Computed values

## Ba2GeS2Se2 (P21/m)
DFT (r2SCAN) results
mean electron mass: 0.53 m_e

## ZrRhPtPd (Pmmm)
HSEsol+SOC results
volume: 15.2 Å³/atom

## FrLaS2 (P63/mmc)
DFT-PBEsol results
elastic constant C13: 24.79 GPa
elastic constant C33: 68.70 GPa
elastic constant C44: 19.21 GPa
Poisson's ratio (Hill average): 0.281
longitudinal speed of sound in a polycrystal: 3.508 km/s
transverse speed of sound in a polycrystal: 1.936 km/s

## CsSiO6I (P312)
mBEEF results
remark: doubtful
hole mass (harmonic mean over directions): 3.431 m_e

## Fr2WOCl5 (I4mm), at 2 GPa
PET-MAD-S 1.6 (machine-learned potential) results
volume: 27.1 Å³/atom

## HfZr3CN3 (Pmm2)
hybrid DFT (HSE06) results
remark: doubtful: the k-mesh, or the interpolation on it, may be too coarse
density of states within about 0.2 eV of the Fermi level: 0.256 states/eV per atom

## AgCu2PS4 (Pmn21), +0.8% biaxial strain in the (001) plane
DFT-PBEsol results
lowest optical phonon at the zone centre (negative if imaginary): 40.07 cm⁻¹

## MgCd4SSe4 (Imm2)
DFT-PBEsol results
remark: without LO-TO splitting
top optical phonon: 326 cm-1